## ZnGaAlTeSe$_{3}$ (#1)
r²SCAN+rVV10 shifted to the HSE06 gap results
computed optical absorption onset relative to E$_{g}$: 0.16 eV
direct absorption onset at α = 10 μm⁻¹: 3.25 eV
absorption coefficient at 589 nm from direct transitions: 0.00 per μm
ideal PCE at 0.5 μm absorber thickness (direct transitions only): 7.9 %

## ordered CuI$_{0.5}$Br$_{1.5}$ (#6)
r²SCAN+rVV10 shifted to the HSE06 gap results
computed optical absorption onset relative to E$_{g}$: 0.01 eV
direct absorption onset at α = 10 μm⁻¹: 1.79 eV
ideal PCE at 0.5 μm absorber thickness (direct transitions only): 32.2 %

## Eu3P3N7 (P2/c)
r²SCAN shifted to the HSE06 gap results
computed optical absorption onset relative to E$_{g}$: 0.16 eV
direct absorption onset at α = 10 μm⁻¹: 2.50 eV
absorption coefficient at 589 nm from direct transitions: 0.00 per μm
ideal PCE at 0.5 μm absorber thickness (direct transitions only): 13.4 %

## LaVSe$_{4}$ (#2)
r²SCAN+rVV10 shifted to the HSE06 gap results
computed optical absorption onset relative to E$_{g}$: 0.26 eV
direct absorption onset at α = 10 μm⁻¹: 2.28 eV
absorption coefficient at 589 nm from direct transitions: 2.3 per μm
ideal PCE at 0.5 μm absorber thickness (direct transitions only): 19.8 %

## GeHSe (#71)
r²SCAN+rVV10 shifted to the HSE06 gap results
computed optical absorption onset relative to E$_{g}$: 0.08 eV
direct absorption onset at α = 10 μm⁻¹: 1.62 eV
ideal PCE at 0.5 μm absorber thickness (direct transitions only): 30.9 %

## LiBa$_{2}$GeH (#11)
r²SCAN+rVV10 shifted to the HSE06 gap results
computed optical absorption onset relative to E$_{g}$: 0.16 eV
direct absorption onset at α = 10 μm⁻¹: 1.21 eV
absorption coefficient at 589 nm from direct transitions: 45 per μm
ideal PCE at 0.5 μm absorber thickness (direct transitions only): 19.6 %

## Mo2O2(PO4)(P2O7) (P-1)
r²SCAN+U shifted to the HSE06 gap results
computed optical absorption onset relative to E$_{g}$: 0.01 eV
direct absorption onset at α = 10 μm⁻¹: 3.52 eV
absorption coefficient at 589 nm from direct transitions: 0.034 per μm
ideal PCE at 0.5 μm absorber thickness (direct transitions only): 9.3 %

## Ti3VSb2(PO4)6 (R3)
r²SCAN+U shifted to the HSE06 gap results
computed optical absorption onset relative to E$_{g}$: 0.01 eV
direct absorption onset at α = 10 μm⁻¹: 1.01 eV
absorption coefficient at 589 nm from direct transitions: 0.00 per μm
ideal PCE at 0.5 μm absorber thickness (direct transitions only): 17.3 %

## NiHCl$_{4}$ (#2)
r²SCAN+U+rVV10 shifted to the HSE06 gap results
computed optical absorption onset relative to E$_{g}$: 0.10 eV
direct absorption onset at α = 10 μm⁻¹: 3.43 eV
absorption coefficient at 589 nm from direct transitions: 0.00 per μm
ideal PCE at 0.5 μm absorber thickness (direct transitions only): 3.8 %

## RbCdP (P-6m2)
r²SCAN+rVV10 shifted to the HSE06 gap results
computed optical absorption onset relative to E$_{g}$: 0.12 eV
direct absorption onset at α = 10 μm⁻¹: 1.85 eV
absorption coefficient at 589 nm from direct transitions: 12 per μm
ideal PCE at 0.5 μm absorber thickness (direct transitions only): 26.1 %

## C$_{10}$H$_{10}$Br$_{4}$MnN$_{2}$ (#15)
r²SCAN+rVV10 shifted to the HSE06 gap results
computed optical absorption onset relative to E$_{g}$: 0.00 eV
direct absorption onset at α = 10 μm⁻¹: 2.94 eV
absorption coefficient at 589 nm from direct transitions: 5.4 per μm
ideal PCE at 0.5 μm absorber thickness (direct transitions only): 17.5 %

## NpOCl (R-3m)
r²SCAN+rVV10 shifted to the HSE06 gap results
computed optical absorption onset relative to E$_{g}$: 0.10 eV
direct absorption onset at α = 10 μm⁻¹: 2.52 eV
absorption coefficient at 589 nm from direct transitions: 0.00 per μm
ideal PCE at 0.5 μm absorber thickness (direct transitions only): 13.3 %

## Rb$_{2}$Li$_{2}$ZrTe$_{4}$ (#21)
r²SCAN+rVV10 shifted to the HSE06 gap results
computed optical absorption onset relative to E$_{g}$: 0.40 eV
direct absorption onset at α = 10 μm⁻¹: 2.99 eV
absorption coefficient at 589 nm from direct transitions: 0.00 per μm
ideal PCE at 0.5 μm absorber thickness (direct transitions only): 11.4 %

## Rb$_{5}$AsSe$_{4}$Cl$_{2}$ (#38)
r²SCAN+rVV10 shifted to the HSE06 gap results
computed optical absorption onset relative to E$_{g}$: 0.56 eV
direct absorption onset at α = 10 μm⁻¹: 3.39 eV
absorption coefficient at 589 nm from direct transitions: 0.00 per μm
ideal PCE at 0.5 μm absorber thickness (direct transitions only): 7.0 %

## Cs$_{2}$RhBr$_{4}$F$_{2}$ (#139)
r²SCAN+rVV10 shifted to the HSE06 gap results
computed optical absorption onset relative to E$_{g}$: 0.20 eV
direct absorption onset at α = 10 μm⁻¹: 3.27 eV
absorption coefficient at 589 nm from direct transitions: 0.18 per μm
ideal PCE at 0.5 μm absorber thickness (direct transitions only): 15.5 %

## C13H8BrN3O (P-1)
r²SCAN+rVV10 shifted to the HSE06 gap results
computed optical absorption onset relative to E$_{g}$: 0.00 eV
direct absorption onset at α = 10 μm⁻¹: 3.41 eV
absorption coefficient at 589 nm from direct transitions: 0.00 per μm
ideal PCE at 0.5 μm absorber thickness (direct transitions only): 1.8 %

## CsNbS$_{6}$ (#9)
r²SCAN+rVV10 shifted to the HSE06 gap results
computed optical absorption onset relative to E$_{g}$: 0.08 eV
direct absorption onset at α = 10 μm⁻¹: 2.96 eV
absorption coefficient at 589 nm from direct transitions: 0.00 per μm
ideal PCE at 0.5 μm absorber thickness (direct transitions only): 7.6 %

## Tl$_{2}$SrNpS$_{4}$ (#10)
r²SCAN+rVV10 shifted to the HSE06 gap results
computed optical absorption onset relative to E$_{g}$: 0.74 eV
direct absorption onset at α = 10 μm⁻¹: 3.08 eV
absorption coefficient at 589 nm from direct transitions: 1.0 per μm
ideal PCE at 0.5 μm absorber thickness (direct transitions only): 12.3 %

## ordered Rb$_{0.5}$K$_{0.5}$Te (#189)
r²SCAN+rVV10 shifted to the HSE06 gap results
computed optical absorption onset relative to E$_{g}$: 2.05 eV
direct absorption onset at α = 10 μm⁻¹: 3.26 eV
absorption coefficient at 589 nm from direct transitions: 0.28 per μm
ideal PCE at 0.5 μm absorber thickness (direct transitions only): 4.3 %

## Na$_{2}$BaOsO$_{5}$ (#71)
r²SCAN shifted to the HSE06 gap results
computed optical absorption onset relative to E$_{g}$: 0.31 eV
direct absorption onset at α = 10 μm⁻¹: 1.78 eV
absorption coefficient at 589 nm from direct transitions: 0.00 per μm
ideal PCE at 0.5 μm absorber thickness (direct transitions only): 19.2 %

## SrNi4O8 (R-3m)
r²SCAN+U shifted to the HSE06 gap results
computed optical absorption onset relative to E$_{g}$: 0.37 eV
direct absorption onset at α = 10 μm⁻¹: 2.71 eV
absorption coefficient at 589 nm from direct transitions: 0.88 per μm
ideal PCE at 0.5 μm absorber thickness (direct transitions only): 16.1 %

## K$_{2}$La$_{2}$IrO$_{7}$ (#167)
r²SCAN shifted to the HSE06 gap results
computed optical absorption onset relative to E$_{g}$: 0.09 eV
direct absorption onset at α = 10 μm⁻¹: 2.41 eV
absorption coefficient at 589 nm from direct transitions: 0.00 per μm
ideal PCE at 0.5 μm absorber thickness (direct transitions only): 16.2 %

## UTeBr (Pmmn)
r²SCAN+rVV10 shifted to the HSE06 gap results
computed optical absorption onset relative to E$_{g}$: 0.04 eV
direct absorption onset at α = 10 μm⁻¹: 1.76 eV
absorption coefficient at 589 nm from direct transitions: 22 per μm
ideal PCE at 0.5 μm absorber thickness (direct transitions only): 28.1 %

## WO3 (P4/nmm)
r²SCAN shifted to the HSE06 gap results
computed optical absorption onset relative to E$_{g}$: 1.11 eV
direct absorption onset at α = 10 μm⁻¹: 2.95 eV
absorption coefficient at 589 nm from direct transitions: 0.0081 per μm
ideal PCE at 0.5 μm absorber thickness (direct transitions only): 6.7 %